First-principles data

Compound	Case	Functional	Remark	Result
bilayer of α-In2Se3-type Al2Te3 (fourfold side down) midway between AbBcA BcCaB and AbBcA CaAbC stacking	atomic planes listed from the bottom, A/B/C for anions and a/b/c for cations	optB86b-vdW	not checked against measurements; rough, as the gap is nearly or fully closed; sensitive to the choice of valence shells	energy of this stacking minus that of AbBcA BcCaB stacking 25.26 meV per unit cell; interlayer gap Δz between the interfacial atomic planes 3.572 Å
bilayer of α-In2Se3-type Al2Se3 (fourfold side down) in AbBcA AbBcA stacking	atomic planes listed from the bottom, A/B/C for anions and a/b/c for cations	r²SCAN+rVV10	not checked against measurements; rough, as the gap is nearly or fully closed	energy of this stacking minus that of AbBcA BcCaB stacking 67.92 meV per unit cell; interlayer gap Δz between the interfacial atomic planes 3.970 Å; electrostatic potential step Δφ across the slab (vacuum above minus below) -3818.9 mV